First-principles data

Task: estimate the harmonic transition-state theory on r2SCAN+rVV10//rev-vdW-DF2 result for splitting of surface-bound MoO₂(acac) into MoO₂* and acac* at Mo(111) (acac: acetylacetonate) (remark: the same calculation in rev-vdW-DF2 missed its lab check on barriers; an earlier saddle may be higher; no saddle, and the path may rise further).
Answer: decadic logarithm of the forward rate coefficient in s⁻¹ at 200 °C 6.5, decadic logarithm of the forward rate coefficient in s⁻¹ at 300 °C 7.6, decadic logarithm of the forward rate coefficient in s⁻¹ at 400 °C 8.5 and log10 of the reverse rate constant in s⁻¹ at 300 °C, per site at unit coverages 2.0

Q: What does harmonic transition-state theory on RPBE//rev-vdW-DF2 give for splitting of BHOC(CH₃)(CHC(CH₃)(O))* on Ru(101̄1) into co-product adsorbates acetylacetonate (acac*) and BH* (acac: acetylacetonate) (remark: a lower path, on which other bonds change too, may exist; the barrier may be too low, as DFT didn't follow the whole path)?
A: The decadic logarithm of the forward rate coefficient in s⁻¹ at 200 °C is 2.3, the decadic logarithm of the forward rate coefficient in s⁻¹ at 300 °C is 4.3, the decadic logarithm of the forward rate coefficient in s⁻¹ at 400 °C is 5.6 and the log10 of the reverse rate constant in s⁻¹ at 300 °C, per site at unit coverages is 0.6.